r2SCAN + transition-state theory run on low-density a-InGaZnO₄ (4.75 g/cm³) with interstitial H, mean over sites (remark: a learned potential made the glass; not checked against measurements) finished: log10(k/s⁻¹) for the lowest-barrier proton transfer between O atoms at 100 °C, q = +1 = 4.2, log10(k/s⁻¹) for the lowest-barrier proton transfer between O atoms at 250 °C, q = +1 = 6.5, log10(k/s⁻¹) for the lowest-barrier proton transfer between O atoms at 400 °C, q = +1 = 7.9
r2SCAN + transition-state theory run on interstitial hydrogen in amorphous indium gallium zinc oxide (In:Ga:Zn = 4:1:1), mean over sites (remark: a learned potential made the glass; not checked against measurements) finished: log10(k/s⁻¹) for the lowest-barrier proton transfer between O atoms at 100 °C, q = +1 = 6.8, log10(k/s⁻¹) for the lowest-barrier proton transfer between O atoms at 250 °C, q = +1 = 8.6, log10(k/s⁻¹) for the lowest-barrier proton transfer between O atoms at 400 °C, q = +1 = 9.6